First-principles data

[r²SCAN] Rb3Li2AgF9 (#164): on-site magnetic moment m_Ag = 0.46 μB
[r²SCAN] Sc4Ru2RhIn (#166): Sc–Rh nearest-neighbor distance = 2.69 angstrom, Sc–Ru nearest-neighbor distance = 2.77 angstrom, Sc–In nearest-neighbor distance = 2.90 angstrom
[r2SCAN shifted to the HSE06 gap] LiIrAg2H6 (#164): computed excess of the optical onset over the energy gap = 1.49 eV, direct optical absorption onset E_onset at 10 μm⁻¹ = 4.52 eV, direct absorption coefficient at 589 nm = 0.00 per μm, ideal PCE at 0.5 μm absorber thickness (direct transitions only) = 0.0 %
[r²SCAN] YAu3Zn9 (#12): ε2^inter(0.5 eV) = 167, ε2^inter(0.75 eV) = 79, ε2^inter(1 eV) = 41, ε2^inter(1.25 eV) = 29, ε2^inter(1.5 eV) = 20, ε2^inter(2 eV) = 12